DFT results

At the RPBE level, cubic zirconium nitride(100) surface shows a hydrogen adsorption energy calculated with the RPBE functional of -0.017 eV.